Calculated properties

With HSE06 hybrid DFT, we obtain for an O vacancy near the interface of SiO$_2$ on both polar faces of 4H-SiC (amorphous SiO$_2$ on 4H-SiC(000-1) (C face), interface no. 2, 1.7 Å from the interface into the SiO$_2$, site with 2 Si nearest neighbours) (remark: one site in one model; a metastable level; this method missed its lab check; includes rebonding) a vertical (+2 → +1) level relative to the valence band maximum of 4H-SiC of 2.30 eV, a reorganization energy in the final charge state, q = +2 → +1 of 1.48 eV, a vertical (+1 → +2) level relative to the valence band maximum of 4H-SiC of 0.01 eV, a reorganization energy in the final charge state, q = +1 → +2 of 0.81 eV and an offset ΔQ of the potential energy minima in the configuration coordinate diagram, +2/+1 of 3.3 amu^½ Å.